First-principles data

According to MACE-MPA-0 (machine-learned potential), Nb7MoN8 (No. 25) (+2.4% biaxial strain in the (010) plane, other dimensions held) has a total energy per atom referenced to zero strain of 24.11 meV atom⁻¹ and a mean in-plane stress σ_∥ (positive = tensile) of 14.28 GPa. At the HSE06@PBE level, Ba2ZnBi2 (No. 72) (remark: doubtful: the step to a band edge, which was taken from another method's bands, may not hold here) shows a calculated direct band gap of 0.751 eV.